Computed values

Q: What does PBEsol give for W5Mo (010) in Cmmm (slab thickness = 4.5 Å) (remark: doubtful)?
A: The mean density of states in a window of roughly ±0.2 eV centred on EF is 1.020 states/eV per atom.

Q: What does PBE give for FeVSi2 (100) in P21 (slab thickness = 13.7 Å) (remark: doubtful)?
A: The theoretical band gap is 0.0 eV.